First-principles data

| Compound | Symmetry | System | Theory | Remark | Surface energy [J/m²] |
|---|---|---|---|---|---|
| LaPtGe2 | Immm | (103) surface | DFT (r2SCAN) | - | 1.0 |
| CaCu6Ge2 | Cmcm | (011) surface | DFT (r2SCAN) | - | 1.1 |
| eta2-CuAl | C2/m | (40-1) surface | DFT (r2SCAN) | - | 1.5 |
| Fe8Co2Ga | C2/m | (310) surface | DFT (r2SCAN) | - | 2.5 |
| Cd2AsBr | I-42d | (211) surface | r2SCAN+rVV10 | - | 0.5 |
| Mo2N | I41/amd | (105) surface | DFT (r2SCAN) | - | 2.4 |
| Y4Mg3O9 | R32 | (0001) surface | DFT (r2SCAN) | - | 1.2 |
| MoN | P63/mmc | (20-21) surface | DFT (r2SCAN) | - | 2.2 |
| Sc5Ge3 | P63/mcm | (10-12) surface | DFT (r2SCAN) | - | 1.4 |
| Ca3Hg2 | P4/mbm | (001) surface | DFT (r2SCAN) | - | 0.6 |
| MnCoAl | I4mm | (103) surface | DFT (r2SCAN) | - | 2.0 |
| Zn2AsI | I-42d | (211) surface | r2SCAN+rVV10 | - | 0.6 |
| ZrGa | I41/amd | (001) surface | DFT (r2SCAN) | - | 1.5 |
| SrCu2S2 | I41/amd | (001) surface | DFT (r2SCAN) | - | 0.5 |
| CaGa4O7 | C2/c | (100) surface | DFT (r2SCAN) | - | 1.2 |
| Cu13Ag7 | P1 | (1-10) surface | DFT (r2SCAN) | - | 1.2 |
| Nb2Mo | I4/mmm | (103) surface | DFT (r2SCAN) | - | 2.5 |
| In2Ge2O7 | Fd-3m | (110) surface | DFT (r2SCAN) | - | 1.3 |
| pyrochlore Ca2Nb2O7 | - | (111) surface | DFT (r2SCAN) | may be polar | 1.9 |
| Y5Si3 | P63/mcm | (10-12) surface | DFT (r2SCAN) | - | 1.2 |
| Ba3Y4O9 | R32 | (01-12) surface | DFT (r2SCAN) | perhaps lowered by a distortion | 0.9 |